Simulation summary

crystal & theory & remark & stretched Nb-Cl bond length in the TS geometry (bond breaking) [Å] & forming Cl-Si bond distance at the TS [Å] & magnitude of the imaginary vibrational wavenumber at the saddle point, slab kept rigid [cm^-1] & net Bader charge on the adsorbate in the activated complex [e] & ZPE correction to the forward barrier [eV] \\
\hline
the reaction NbCl5* + SiCl3* → NbCl4* + SiCl4* on Si-terminated NbSi2(10-12) & rev-vdW-DF2 & the surface itself rearranges; a much lower path may exist; further bonds break past the saddle & 2.64 & 2.70 & 143 & -1.70 & -0.02 \\